CdHgZn4Se2Te4 (space group C2) / TASK / electron band mass: 0.13 m_e
SiWO5 (space group C2/c) / r²SCAN / electron band mass: 1.05 m_e
Cs4K2Rb2SeS3 (space group Fmm2) / GAM / electron band mass: 0.33 m_e
CsAgCaTe2 (space group I-4m2) / r²SCAN / electron band mass: 0.23 m_e
PtSiS (space group Pca21) / r²SCAN / electron band mass: 0.27 m_e
HfAuGa (space group F-43m) / WC / electron band mass: 0.35 m_e
BaInSb (space group P3m1) / LDA (remark: doubtful) / electron band mass: 0.28 m_e
Ba2SiS4 (space group P21/m) / r²SCAN / electron band mass: 0.94 m_e
CaO3 (space group Aea2) / mTASK / electron band mass: 1.77 m_e
Rb2SnH6 (space group P-3m1) / OFR2 / electron band mass: 0.40 m_e
LiTaIrAl (space group F-43m) / HLE17 (remark: doubtful: the gap is so narrow that the bands may be inverted) / electron band mass: 0.25 m_e
Zn2SiGePAs3 (space group P1) / WC (remark: doubtful) / electron band mass: 0.16 m_e
Bi2Sc2STe5 (space group R3m) / LDA / electron band mass: 0.52 m_e
Cu3Au3As2 (space group Fmmm) / LDA / electron band mass: 0.11 m_e
PbZn3SSe3 (space group Cm) / GLLB-SC / electron band mass: 0.26 m_e
Ca2OS (space group R-3m) / PBEsol / electron band mass: 0.46 m_e
NaLiCdTiO4 (space group I-4) / r²SCAN / electron band mass: 0.66 m_e
Li2MnSnSe4 (space group I-4) / BLYP / electron band mass: 1.33 m_e
Cs2CaTe2 (space group Ibam) / LDA / electron band mass: 0.27 m_e
NaLi2SbBr6 (space group R-3) / HSE06 / electron band mass: 0.82 m_e
CaPbSe2 (space group R-3m) / LDA / electron band mass: 0.19 m_e
AuVO3 (space group R-3) / OFR2 / electron band mass: 1.98 m_e
Li2Tl2STe3 (space group C2) / EV93 / electron band mass: 0.24 m_e
TlK2InCl4 (space group P2/m) / r²SCAN / electron band mass: 0.50 m_e
Be2Ge2PAs3 (space group C2) / HSE06 / electron band mass: 0.32 m_e
RbCs4AuP2 (space group R-3m) / SCAN+rVV10 / electron band mass: 0.48 m_e
TiSiO4 (space group I41md) / r²SCAN+rVV10 / electron band mass: 2.20 m_e
CaAl2SiGeO8 (space group P3) / r²SCAN / electron band mass: 0.47 m_e
B7N2P4As (space group R3m) / OFR2 / electron band mass: 0.31 m_e
TiIrCdAl (space group F-43m) / AK13 / electron band mass: 1.55 m_e
BeCu2Cl4 (space group I-42m) / PBEsol+D3(BJ) / electron band mass: 0.33 m_e
SnSi9 (space group I-4) / GFN1-xTB (tight binding) (remark: doubtful) / electron band mass: 0.41 m_e